Simulation summary

- PbZr2TiO8 in P2: DFT-r2SCAN shear modulus of elasticity 61 GPa, E 161 GPa
- KNi2Si in Pmmn: DFT-r2SCAN shear modulus of elasticity 20 GPa, E 51 GPa
- MgIr2Si in Fm-3m: DFT-r2SCAN shear modulus of elasticity 98 GPa, E 260 GPa
- Sr3AlGe2 in Pnma: DFT-r2SCAN shear modulus of elasticity 24 GPa, E 58 GPa
- Mg3ZnS4 in P3m1: DFT-r2SCAN shear modulus of elasticity 23 GPa, E 62 GPa
- LaPtTlH2 in P6_3/mmc: DFT-r2SCAN shear modulus of elasticity 35 GPa, E 93 GPa
- YFe4Ge2 in Pnnm: r²SCAN+rVV10 shear modulus of elasticity 68 GPa, E 172 GPa
- ThTcBr in R-3m: r²SCAN+rVV10 shear modulus of elasticity 18 GPa, E 46 GPa
- Ag(C5H5N)(SCN) in P2_12_12_1: r²SCAN+D4 shear modulus of elasticity 3 GPa, E 7 GPa
- Ta4C2N in R-3m: DFT-PBEsol shear modulus of elasticity 168 GPa, E 425 GPa
- AlSiCN in P3m1: DFT-r2SCAN shear modulus of elasticity 160 GPa, E 385 GPa
- Ca4RhZn in C2/c: DFT-r2SCAN shear modulus of elasticity 12 GPa, E 32 GPa
- IrGe2 in Fm-3m: DFT-r2SCAN shear modulus of elasticity 25 GPa, E 72 GPa
- SrLa2Cu6 in P6/mmm: DFT-r2SCAN shear modulus of elasticity 16 GPa, E 45 GPa
- Nb5Cu4Si4 in I4/m: DFT (LDA) shear modulus of elasticity 111 GPa, E 282 GPa
- CuPdSe2 in C2/m: r²SCAN+rVV10 shear modulus of elasticity 24 GPa, E 64 GPa